First-principles data

MnFe(110) surface (P4/mmm), 6.9 Å thick layer by PBEsol (remark: doubtful) → specific surface energy 3.82 J/m^2
Ti3CN2 (P-3m1), neutral C vacancy, 24-atom cell, from the pure elements by PET-OMat-S (machine-learned potential) → formation energy E_f 1.05 eV
TiSb2 (I4/mcm), cadmium on the antimony site (Cd_Sb), 1/16 substitution by r2SCAN → DOS near EF (about ±0.4 eV) 0.512 states/eV per atom
orthorhombic Ni2Ge(001) surface, 3.6 Å thick layer by LDA (remark: doubtful) → DOS near EF (about ±0.2 eV) 0.651 states/eV per atom
ordered Ge0.5Si0.5O2 (C2), nitrogen on the oxygen site (N_O) (site 2 of 5), 6.25% N-doped by PBE → total spin moment per cell 1 Bohr magnetons, largest atomic spin magnetic moment 0.278 Bohr magnetons
Mg4Ag5Cd (P4/mmm), (110) surface, 7.1 Å film by PET-OMAD-S (machine-learned potential) → specific surface energy 0.87 J/m^2
In3GaAl2P2As4 (Pm) by PET-MAD-S 1.6 (machine-learned potential) → Hill-averaged shear modulus GH 33.53 GPa, Hill Young's modulus EH 85.71 GPa, highest zone-center phonon frequency of the computed cell 410.2 cm⁻¹, mixing energy relative to Ga2AlPAs2 and In2AlPAs2 in the Pm structure 7.334 meV per atom
ordered Cs0.5K0.5RbZrF6 (P3m1) by TPSS → calculated band gap 7.23 eV
PdFe3 (Fm-3m), (110) surface, 4.1 Å film by PBE → net spin moment 2.27 μB per atom
AgAl3 (C2/m), (001) surface, 4.8 Å film by LDA (remark: doubtful: it includes the strain energy of another functional's geometry) → specific surface energy 0.94 J/m^2
Sc2CO (R-3m), neutral scandium vacancy (V_Sc), 28-atom supercell by r2SCAN → DOS near EF (about ±0.4 eV) 0.315 states/eV per atom
PbSnSe2(100) surface (P4/nmm), 4.3 Å thick layer by PBEsol → calculated direct gap Eg,dir 1.425 eV
MnS2(001) surface (Pa-3), 5.4 Å thick layer by PBEsol (remark: doubtful) → DOS near EF (about ±0.2 eV) 0.242 states/eV per atom, spin polarisation near the Fermi level -80.66 %
NaCl-type NaH(001) surface, 21.5 Å thick layer by HSE06@PBE → calculated direct gap Eg,dir 4.631 eV
Ru2PtCoAl2 (P4mm) by PBE → DOS near EF (about ±0.2 eV) 0.755 states/eV per atom, spin polarisation near the Fermi level 18.97 %, largest atomic spin magnetic moment 1.371 Bohr magnetons
α-CuGaO2(11-20) surface, 4.5 Å thick layer by PBEsol → electron affinity 4.14 eV